Simulation summary

## Ba2TaRuO6 in Fm-3m, In dopant on a Ta site, 1 in 4
GGA-PBEsol results
density of states within about 0.4 eV of the Fermi level: 0.322 states/eV per atom
spin polarisation near the Fermi level: -59.77 %
net spin moment of the cell: 6 μB
largest spin moment on one atom: 0.940 μB

## Hf3TiPt6Ni6 in Fmm2
GGA-PBEsol results
volume: 13.9 Å³ per atom

## Na10SrSn12 in I-43m, neutral Na-on-Sn antisite defect, 46-atom cell
r²SCAN results
mean outward shift of the defect site's first shell of neighbours: 0.219 Å
largest shift of a host atom: 0.835 Å

## Mg2Zn4S5N in Cm, close pair
GGA-PBEsol results
interaction energy of the pair (negative for attraction): 0.031 eV

## T′-lanthanum cuprate, Te dopant on a Cu site, 1 in 5
r²SCAN results
lattice constant a: 4.035 Å
lattice constant c: 12.66 Å
mean distance from the doped site to its 4 nearest neighbours: 2.176 Å
change in volume per atom: 2.496 %

## PtNiCu2 in I-4m2, neutral Pt-site vacancy, 32-atom cell, from the pure elements
MACE-MPA-0 (machine-learned potential) results
formation energy: 1.67 eV

## YSc2GaO in Cmcm
r²SCAN results
density: 4.853 g/cm³
mean distance to the nearest neighbour: 2.425 Å
lattice constant a: 3.452 Å
lattice constant b: 11.44 Å
lattice constant c: 9.167 Å
mean distance from Y to its 2 nearest neighbours: 2.357 Å

## TaMoS4 in Pc, 2D slab, 1 layer
HSE06+D3(BJ) results
density of states within about 0.2 eV of the Fermi level: 0.339 states/eV per atom